Simulation summary

| Formula | Space group | Case | Theory | Remark | Solution energy at the highest saddle point, relative to bulk Mo [eV] |
|---|---|---|---|---|---|
| hexagonal B₂Ti | P6/mmm | diffusion of interstitial Mo | r2SCAN meta-GGA | not checked against measurements; may not be converged with the cell's size | 13.81 |